Computed values

Formula & Symmetry & Method & Remark & Enthalpy of mixing ΔH$_{mix}$ from the P-62m end members PtPdSi and PtPdGe [meV per atom] \\
\hline
Pt$_{3}$Pd$_{3}$SiGe$_{2}$ & P-6 & PBE & doubtful: it includes the strain energy of another functional's geometry & 6.532 \\